Simulation summary

Task: estimate the rev-vdW-DF2 result for an antiparallel bilayer of CdI2-type CaCl2 in AbC CbA stacking (site order: bottom to top, uppercase = anion) (remark: not checked against measurements).
Answer: total energy relative to the AbC AcB stacking 61.65 meV per unit cell and interlayer gap Δz between the interfacial atomic planes 3.678 Å

Task: estimate the r²SCAN+rVV10 result for a bilayer of SnSSe (S-Sn-Se from the bottom) on ZrSe2 in AbC BaC stacking (sites lettered from the bottom, anions in capitals, strained to a common lattice) (remark: not checked against measurements).
Answer: total energy relative to the AbC AcB stacking 10.30 meV per unit cell, interlayer gap Δz between the interfacial atomic planes 3.117 Å, electrostatic potential difference (vacuum above minus vacuum below) 208.1 mV, wavenumber of the rigid-layer shear mode 13.7 1/cm, interlayer breathing mode of rigid layers 29.5 1/cm and interlayer electron transfer (bottom to top) 3.17 ×10¹² cm⁻²

Q: What does r²SCAN+rVV10 give for a bilayer of PtSSe (Se-Pt-S from the bottom) on PtSSe (S-Pt-Se from the bottom) midway between AbC AcB and AbC BaC stacking (site order: bottom to top, uppercase = anion) (remark: not checked against measurements)?
A: The total energy relative to the AbC AcB stacking is 20.40 meV per unit cell and the interlayer gap Δz between the interfacial atomic planes is 3.237 Å.

Q: What does optB86b-vdW give for a SnS2-supported HfSSe layer (Se-Hf-S bottom to top) in AbC CbA registry (sites labeled bottom to top, uppercase for anions and lowercase for cations, strained to the same lattice parameter) (remark: not checked against measurements; sensitive to the choice of valence shells)?
A: The total energy relative to the AbC AcB stacking is 68.93 meV per unit cell and the interlayer gap Δz between the interfacial atomic planes is 3.645 Å.